Calculated properties

the TiVC (100) surface in No. 119 (6.2 Å thin film) was studied in MACE-MPA-0 (machine-learned potential), where its surface energy γ equals 2.23 J/m².
The (101) surface of CaCl2 in P42/mnm (6.9 Å film) was studied in PET-OMAD-S (machine-learned potential), where its surface energy γ equals 0.29 J/m².
the Pb2CdSe3 (10-10) surface in No. 164 (10.9 Å thin film) was studied in vdW-DF-C09 (remark: doubtful: it includes the strain energy of another functional's geometry), where its surface energy γ equals 0.66 J/m².
Within MACE-MPA-0 (machine-learned potential), the TiFeSi (010) surface in No. 62 (9.7 Å thin film) is found to have a surface energy γ of 2.54 J/m².
the Ti4AuZnC2 (11-20) surface in No. 187 (4.5 Å thin film) was studied in HISS (remark: doubtful: it includes the strain energy of another functional's geometry), where its surface energy γ equals 2.41 J/m².
the Ca2N2I (010) surface in No. 15 (8.1 Å thin film) was studied in r²SCAN, where its surface energy γ equals 0.51 J/m².
Within PBEsol, the La2NBi (100) surface in No. 129 (9.5 Å thin film) is found to have a surface energy γ of 0.85 J/m².
the B1 ZnO (110) surface (7.6 Å thin film) was studied in MACE-MPA-0 (machine-learned potential), where its surface energy γ equals 1.44 J/m².